Calculated properties

[TASK] antifluorite dirhodium phosphide (remark: not checked against measurements): Fermi surface area (both spin channels included) = 31.8 Å⁻², average carrier speed at the Fermi level = 9.60 ×10⁵ m/s, g(EF), electronic density of states per atom at the Fermi level = 0.291 states/(eV atom)
[DFT (r2SCAN)] ditantalum silicide (I4/mcm) (remark: not checked against measurements): Fermi surface area (both spin channels included) = 18.4 Å⁻², average carrier speed at the Fermi level = 4.49 ×10⁵ m/s, g(EF), electronic density of states per atom at the Fermi level = 0.475 states/(eV atom)
[TASK] L10 TiGa (remark: not checked against measurements): Fermi surface area (both spin channels included) = 31.0 Å⁻², average carrier speed at the Fermi level = 5.57 ×10⁵ m/s, g(EF), electronic density of states per atom at the Fermi level = 0.557 states/(eV atom)
[TASK] NbRh (P2/m) (remark: not checked against measurements; the lattice has imaginary phonons at 295 K in one or more functionals): Fermi surface area (both spin channels included) = 39.4 Å⁻², average carrier speed at the Fermi level = 5.08 ×10⁵ m/s, g(EF), electronic density of states per atom at the Fermi level = 0.889 states/(eV atom)